{"compound": "amorphous Ge0.18Si0.11As0.27Te0.216Se0.224", "method": "r2SCAN+D3", "remark": "a learned potential made the glass", "computed energy gap excluding band tails [eV]": 1.31}
{"compound": "amorphous Ga11Ge8Te58.3S22.7", "method": "HSE06", "remark": "a learned potential made the glass", "computed energy gap excluding band tails [eV]": 1.46}
{"compound": "amorphous Ge0.115As0.24Sb0.23Se0.415", "method": "HSE06", "remark": "a learned potential made the glass", "computed energy gap excluding band tails [eV]": 1.74}
{"compound": "amorphous Ge0.15S0.85", "method": "HSE06", "remark": "a learned potential made the glass", "computed energy gap excluding band tails [eV]": 3.26}